Calculated properties

1. C2H10BN (P21/c): rVV10 electron effective mass 1.57 m_e
2. LaCoSn4 (Cmcm): DFT (PBEsol) formation energy -0.4 eV/atom
3. Pb5ZnSe3Te3 (P3m1): TASK theoretical smallest direct gap 1.433 eV
4. Pt2Al3 (P63/mmc), under 6 GPa pressure: r²SCAN-L volume 16 Å³/atom